Computed values

amorphous 1:3:2 indium-gallium-zinc oxide, O atom (bonded to 1 Ga and 2 Zn at 1.81 to 1.88 Å), no defects, quench #4 by HSE06 on r²SCAN geometries (remark: such values missed their lab check; a learned potential made the glass) -> quadrupole coupling C_Q of ¹⁷O 5.17 MHz
amorphous oxide of Ga and Zn in the atomic ratio 2:1, O atom (bonded to 2 Ga and 2 Zn at 1.84 to 2.15 Å), no defects, quench #2 by r2SCAN (remark: such values missed their lab check; a learned potential made the glass) -> quadrupole coupling C_Q of ¹⁷O 2.83 MHz, field-gradient asymmetry η 0.28
amorphous-phase InGaZnO4, O atom (bonded to 2 In and 1 Ga; 3.38 Å from the defect) at an O vacancy holding one H (charge -1; as H on metal; the missing O was bonded to 1 In, 1 Ga and 1 Zn; nearest metals In at 1.5 Å, Ga at 1.6 Å, Ga at 2.6 Å, Ga at 3.5 Å and Ga at 3.6 Å) by r2SCAN (remark: such values missed their lab check; a learned potential made the glass; the structure isn't a minimum in HSE06; metals trap two of the electrons, and in HSE06 such forms are almost never as stable as charge +1) -> quadrupole coupling C_Q of ¹⁷O 4.86 MHz, field-gradient asymmetry η 0.40
amorphous In-Ga-Zn oxide (In:Ga:Zn = 1:2:1), O atom (bonded to 3 In and 1 Ga; 2.60 Å from the defect) at an O vacancy holding two H (charge 0; as two H on metals; the missing O was bonded to 3 In; nearest metals In at 2.1 Å, In at 2.1 Å, In at 2.1 Å, Ga at 3.2 Å and Zn at 3.7 Å) by LAK on r²SCAN geometries (remark: such values missed their lab check; a learned potential made the glass) -> quadrupole coupling C_Q of ¹⁷O -2.14 MHz
amorphous 4:1:1 indium-gallium-zinc oxide, O atom (bonded to 2 In and 2 Zn at 2.04 to 2.26 Å), no defects, quench #3 by LAK on r²SCAN geometries (remark: such values missed their lab check; a learned potential made the glass) -> quadrupole coupling C_Q of ¹⁷O -2.15 MHz
amorphous 4:2:3 indium-gallium-zinc oxide, O atom (bonded to 3 In and 1 Zn; 3.67 Å from the defect) at an O vacancy (charge +2; the missing O was bonded to 1 In, 1 Ga and 1 Zn; nearest metals Zn at 2.0 Å, Ga at 2.5 Å, In at 2.5 Å, Zn at 3.2 Å and Ga at 3.6 Å) by LAK on r²SCAN geometries (remark: such values missed their lab check; a learned potential made the glass) -> quadrupole coupling C_Q of ¹⁷O 1.29 MHz
amorphous In-Ga-Zn oxide (In:Ga:Zn = 2:2:1), O atom (bonded to 2 In and 1 Ga at 1.85 to 2.12 Å), defect-free, quenched sample 6 by r2SCAN (remark: such values missed their lab check; a learned potential made the glass) -> quadrupole coupling C_Q of ¹⁷O 4.43 MHz, field-gradient asymmetry η 0.54
amorphous In-Ga-Zn oxide (In:Ga:Zn = 5:1:3), O atom (bonded to 2 In and 2 Zn at 1.97 to 2.18 Å), defect-free, quenched sample 2 by LAK on r²SCAN geometries (remark: such values missed their lab check; a learned potential made the glass) -> quadrupole coupling C_Q of ¹⁷O 2.28 MHz
amorphous 1:1:4 indium-gallium-zinc oxide, O atom (bonded to 2 Ga and 2 Zn; 3.33 Å from the defect) at interstitial H (charge +1; as a hydroxyl; nearest metals Zn at 2.4 Å, Ga at 2.5 Å, Zn at 2.7 Å, Zn at 2.7 Å and Zn at 2.7 Å) by r2SCAN (remark: such values missed their lab check; a learned potential made the glass; includes a lasting rearrangement of the glass) -> quadrupole coupling C_Q of ¹⁷O 2.50 MHz, field-gradient asymmetry η 0.72
amorphous-phase In2O3, O atom (bonded to 3 In; 2.85 Å from the defect) at an O vacancy holding one H (charge +1; as H on metal; the missing O was bonded to 3 In; nearest metals In at 2.0 Å, In at 2.2 Å, In at 2.5 Å, In at 3.2 Å and In at 3.7 Å) by HSE06 on r²SCAN geometries (remark: such values missed their lab check; a learned potential made the glass) -> quadrupole coupling C_Q of ¹⁷O 4.51 MHz
amorphous In-Ga oxide (In:Ga = 1:2), O atom (bonded to 3 Ga; 2.88 Å from the defect) at an O vacancy holding two H (charge 0; as two H on metals; the missing O was bonded to 1 In and 2 Ga; nearest metals Ga at 1.9 Å, In at 2.4 Å, In at 3.1 Å, Ga at 3.3 Å and Ga at 3.4 Å) by r2SCAN (remark: such values missed their lab check; a learned potential made the glass; includes a lasting rearrangement of the glass) -> quadrupole coupling C_Q of ¹⁷O 6.31 MHz, field-gradient asymmetry η 0.10
amorphous oxide of In and Ga in the atomic ratio 1:5, O atom (bonded to 3 Ga; to 1 In and 2 Ga without the defect; 3.76 Å from the defect) at interstitial H (charge -1; as a hydroxyl; nearest metals Ga at 2.5 Å, In at 2.5 Å, Ga at 2.5 Å, Ga at 2.8 Å and In at 2.9 Å) by r2SCAN (remark: such values missed their lab check; a learned potential made the glass; metals trap two of the electrons, and in HSE06 such forms are almost never as stable as charge +1) -> quadrupole coupling C_Q of ¹⁷O 5.47 MHz, field-gradient asymmetry η 0.02
amorphous oxide of In and Zn in the atomic ratio 1:2, O atom (bonded to 2 In and 2 Zn at 2.04 to 2.13 Å) (the lower in coupling of 2 such), no defects, quench #2 by LAK on r²SCAN geometries (remark: such values missed their lab check; a learned potential made the glass) -> quadrupole coupling C_Q of ¹⁷O 0.79 MHz
amorphous oxide of In and Zn in the atomic ratio 1:1, O atom (neighbours In at 2.14 Å (which has 6 O), In at 2.16 Å (6 O), In at 2.17 Å (6 O); 3.02 Å from the defect) at interstitial H (charge -1; as H on metal; nearest metals Zn at 1.7 Å, In at 1.8 Å, In at 3.1 Å, Zn at 3.1 Å and In at 3.3 Å) by HSE06 on r²SCAN geometries (remark: such values missed their lab check; a learned potential made the glass; usually not the lowest form at this charge; includes a lasting rearrangement of the glass) -> quadrupole coupling C_Q of ¹⁷O 3.75 MHz, field-gradient asymmetry η 0.66
amorphous 2:1:2 indium-gallium-zinc oxide, O atom (bonded to 2 In and 2 Zn; 3.14 Å from the defect) at interstitial H (charge +1; as a hydroxyl; nearest metals Ga at 2.4 Å, In at 2.4 Å, In at 2.7 Å, Zn at 2.8 Å and Zn at 3.0 Å) by LAK on r²SCAN geometries (remark: such values missed their lab check; a learned potential made the glass) -> quadrupole coupling C_Q of ¹⁷O 3.39 MHz
amorphous 2:1:1 indium-gallium-zinc oxide, O atom (bonded to 2 In, 1 Ga and 1 Zn; 2.95 Å from the defect) at interstitial H (charge -1; as H on metal; nearest metals Ga at 1.6 Å, Zn at 2.4 Å, In at 2.7 Å, In at 3.3 Å and In at 3.3 Å) by r2SCAN (remark: such values missed their lab check; a learned potential made the glass; usually not the lowest form at this charge; the sign means little, as η is near 1) -> quadrupole coupling C_Q of ¹⁷O -2.99 MHz, field-gradient asymmetry η 0.90